When P42/nmc tetragonal ZrO2 containing 12.5% titanium on the metal sites (epitaxially strained to the (111) plane of the polar phase at 0% biaxial strain, in its own lowest-energy orientation, single Zr28Ti4O64 SQS) is calculated with r2SCAN+rVV10 (remark: not checked against measurements; the tetragonal cell is distorted, and is tetragonal only on average), the average high-frequency dielectric constant ε∞ is 5.21. When SiF3N(CH3)2/C54-TiSi2(131) (Si/Ti-terminated, axis convention a < b < c) is calculated with optB88-vdW//rev-vdW-DF2 (remark: the same calculation in rev-vdW-DF2 missed its lab check on binding energies), the harmonic ΔG_ads at 200 °C, 10 Pa is 0.21 eV, the harmonic ΔG_ads at 300 °C, 10 Pa is 0.48 eV and the harmonic ΔG_ads at 400 °C, 10 Pa is 0.76 eV. We ran r2SCAN ΔSCF on an In atom (with a share of the trapped electrons; neighbours O at 2.12, 2.14, 2.25 and 2.32 Å; nearest metal Zn at 2.62 Å; 3.66 Å from the defect) at interstitial H (charge -1; as a hydroxyl; nearest metals Zn at 2.4 Å, In at 2.6 Å, Zn at 2.6 Å, In at 2.7 Å and Zn at 2.9 Å) in amorphous In-Ga-Zn oxide (In:Ga:Zn = 5:1:3) (remark: not checked against measurements; a learned potential made the glass; it may ionize in a larger cell; metals trap two of the electrons, and in HSE06 such forms are almost never as stable as charge +1; includes a lasting rearrangement of the glass; without the cell's charged background, about 0.2 eV higher per unit of positive charge) and found that its In 3d core-level binding energy shift relative to the In average in the defect-free film is -0.85 eV. We ran harmonic transition-state theory on rev-vdW-DF2 on hydrogen transfer from adsorbed CH3CH2C to the Si-terminated TiSi(210) surface (b < c < a setting) to form adsorbed CH3CHC (remark: this method missed its lab check on barriers) and found that its base-10 logarithm of the forward reaction rate constant in s⁻¹ at 200 °C is 8.5, its base-10 logarithm of the forward reaction rate constant in s⁻¹ at 300 °C is 9.3, its base-10 logarithm of the forward reaction rate constant in s⁻¹ at 400 °C is 9.9 and its log10 kb (s⁻¹ per site, unit coverages) at 300 °C is 10.2. We ran HSE06 on Nb-doped Janus 2H-WSSe monolayer, Nb on the W sublattice, free-standing (remark: the spin is unsure; such sites, shapes and spins missed their lab check) and found that its total spin moment, charge state +1 is 2 Bohr magnetons. When one Cu atom on free-standing pristine monolayer 1H-MoS2, at 4% biaxial tension is calculated with RPBE on r2SCAN+rVV10 geometries (remark: the same calculation in r2SCAN+rVV10 missed its lab check), the binding energy at the global-minimum site with respect to the free atom, positive if bound is 1.11 eV and the ΔETS for atom permeation, referenced to the gas-phase atom is 1.80 eV. We ran scalar-relativistic r2SCAN on the N + S system (two neutral atoms in free space) (unrestricted formalism, lowest electronic state obtained) and found that its mean-square total spin ⟨S²⟩ at a distance of 0.8 Å is 0.76, its mean-square total spin ⟨S²⟩ at a distance of 0.9 Å is 0.75, its mean-square total spin ⟨S²⟩ at a distance of 1 Å is 0.75, its mean-square total spin ⟨S²⟩ at a distance of 1.1 Å is 0.76, its mean-square total spin ⟨S²⟩ at a distance of 1.2 Å is 0.76 and its mean-square total spin ⟨S²⟩ at a distance of 1.3 Å is 0.76. We ran HSE06-D3(BJ)//r2SCAN+rVV10 on the reaction O-H* + Mo(NtBu)2(NMe2)2 → O-Mo(NtBu)(NHtBu)(NMe2)2* (Mo(NtBu)2(NMe2)2 = bis(tert-butylimido)bis(dimethylamido)molybdenum) on model native oxide of Mo: a-MoO3, 4.1 OH nm⁻² (slab cell with a surface area of 1.46 nm²) (remark: not checked against measurements; one patch of a glass that a learned potential made) and found that its ΔEr for forming the adsorbed products from the non-interacting reactants is -1.96 eV. When bis(acetylacetonato)dioxomolybdenum adsorbed on clean (110) surface of tungsten (1.48 nm² supercell, gas pressure 10 Pa) is calculated with transition-state theory on r2SCAN+rVV10 (remark: the adsorbed molecule has a nearly broken bond), the log10 of the fractional coverage of physisorbed or chemisorbed intact molecules in equilibrium with the gas at 250 °C, not counting reactions is 0.0. When the Ag + Ir system (two neutral atoms in free space) (collision: head-on, energy: CM frame, electronic state: lowest found) is calculated with scalar-relativistic MP2 (remark: not checked against measurements; lacks spin-orbit coupling, which matters here), the turning-point distance for a collision energy of 1 eV is 1.995 Å, the turning-point distance for a collision energy of 3 eV is 1.900 Å, the turning-point distance for a collision energy of 10 eV is 1.711 Å, the turning-point distance for a collision energy of 30 eV is 1.482 Å and the turning-point distance for a collision energy of 100 eV is 1.218 Å. When an isolated pair of neutral Ru and Xe atoms (lowest electronic state found, head-on collision, by centre-of-mass energy) is calculated with scalar-relativistic MP2 (remark: not checked against measurements), the turning-point distance for a collision energy of 1 eV is 2.225 Å, the turning-point distance for a collision energy of 3 eV is 2.018 Å, the turning-point distance for a collision energy of 10 eV is 1.773 Å, the turning-point distance for a collision energy of 30 eV is 1.520 Å, the turning-point distance for a collision energy of 100 eV is 1.237 Å and the turning-point distance for a collision energy of 300 eV is 0.979 Å. When the gas-phase reaction [ZnClI]2 → 2 ZnClI is calculated with ωB97M(2)//PBE0-D3(BJ) (remark: not checked against measurements), the Δ_dissH(298 K) is 89.4 kJ mol⁻¹. We ran r²SCAN on an In atom (bonded to 5 O; 3.86 Å from the defect) at an O vacancy (charge 0; the missing O was bonded to 1 In, 2 Ga and 1 Zn; nearest metals Ga at 1.5 Å, In at 1.9 Å, Zn at 2.0 Å, Ga at 2.4 Å and In at 3.2 Å) in amorphous oxide with a metal composition of In:Ga:Zn = 2:1:3 (remark: such values missed their lab check, which had only other elements; a learned potential made the glass) and found that its C_Q(¹¹⁵In) is 236 MHz and its EFG asymmetry parameter η is 0.57. When the reaction Si-N + H2 → Si-H + H-N of one molecule with one Si-N bond in Si28B24N54C8H10 model of amorphous SiBCN with 8 at.% hydrogen (attack on Si bonded to 3 N and 1 C, at one 1.86 Å bond chosen for a low-energy TS, the leaving N linking 3 Si with angles of 107° and 119° to that bond) is calculated with r2SCAN+rVV10 (remark: the glass is a bond-switching model; this glass's gap and easiest reactions may be those of defects), the zero-point energy correction to the pre-reaction complex energy (relative to the free gas and the empty glass) is 0.10 eV, the ZPE(TS) − ZPE(free gas) − ZPE(empty glass) is 0.09 eV and the zero-point contribution to the energy of reaction (referenced to the isolated molecule and pristine glass) is 0.28 eV. We ran CCSD(T)//ωB97X-D3(BJ) on the gas-phase ion-pair formation e⁻ + GaH2(NMe2) → GaH(NMe2)⁺ + H⁻ + e⁻ (remark: not checked against measurements) and found that its 0 K thermochemical threshold energy is 9.36 eV. When an adlayer of OH on Si-terminated Mo5Si3(110) (1.01 nm² cell) is calculated with rev-vdW-DF2 (remark: not checked against measurements; at best metastable in rev-vdW-DF2), the mean formation energy per adsorbate at 15.9 per nm², against H2O(g) and H2(g) is -0.71 eV. We ran scalar-relativistic r2SCAN on an isolated pair of neutral Al and K atoms (lowest electronic state found, spin-unrestricted) and found that its 2M_S at R = 2.2 Å is 2, its 2M_S at R = 2.4 Å is 2, its 2M_S at R = 2.6 Å is 2 and its 2M_S at R = 2.8 Å is 2. When the Cl-transfer step from adsorbed SiCl2(CH3)2 to the Ni(111) surface, SiCl2(CH3)2* → SiCl(CH3)2* + Cl* is calculated with RPBE//rev-vdW-DF2 (remark: not checked against measurements), the reaction energy with each species adsorbed separately is -0.54 eV. We ran r2SCAN+rVV10 on a free-standing (110) slab of cubic (Fm-3m) ZrO2 with 8 cation layers (pristine surface) (remark: not checked against measurements; the film left that phase as it relaxed, and what it became depends on the search) and found that its effective coordination number in cation layer 1 from the surface, averaged over both faces is 5.7, its effective coordination number in cation layer 2 from the surface, averaged over both faces is 6.7, its effective coordination number in cation layer 3 from the surface, averaged over both faces is 6.3 and its effective coordination number in cation layer 4 from the surface, averaged over both faces is 6.9. We ran PBEsol on wurtzite AlN co-doped with Mg on 8.33% of cation sites and O on 8.33% of anion sites (fully relaxed, one Al44Mg4N44O4 SQS, uniform switching through the layered hexagonal (P6_3/mmc) structure) (remark: the same calculation in r2SCAN+rVV10 missed its lab check; real films switch at far lower fields) and found that its Ec (intrinsic, max. path slope, forward) is 23.4 MV/cm and its backward-switching intrinsic Ec, from the steepest gradient of the energy–polarization path is 23.5 MV/cm. When Al-for-Co substitution at the Σ11 (113)[1-10] symmetric tilt grain boundary in cubic fluorite-type CoSi2 (1 solute atom per 0.94 nm²) is calculated with RPBE (remark: not checked against measurements; the fracture surfaces are metastable), the Rice-Wang strengthening energy per solute atom (positive = strengthening, negative = embrittling), solute in its most stable site on either fracture surface is -1.19 eV. When perovskite SrHfO3 with 1 Y for Hf and 1 Ta for Hf in 8 formula units (lowest arrangement found, stress-free, space group P-1, pseudocubic axes a ≤ b ≤ c) is calculated with PBEsol on r2SCAN+rVV10 geometries (remark: not checked against measurements), the average BEC of Sr along a is 2.46 e, the avg. Sr Born effective charge (BEC, bb component) is 2.50 e, the mean Sr Born charge Z* parallel to the c axis is 2.57 e, the average BEC of Hf along a is 5.73 e, the avg. Hf Born effective charge (BEC, bb component) is 5.72 e and the mean Hf Born charge Z* parallel to the c axis is 5.69 e. When the gas-phase dissociation AlH(OtBu) → AlH + OtBu is calculated with ωB97M-V//ωB97X-D3(BJ) (remark: not checked against measurements), the bond strength (BDE, 0 K) is 3.33 eV. We ran r²SCAN on manganese at the Σ3 (111)[1-10] symmetric tilt grain boundary in fcc copper (1 solute atom per 0.66 nm²) (remark: this method missed its lab check) and found that its solute binding energy at the most stable site relative to a substitutional site in bulk Cu, negative if bound is 0.02 eV.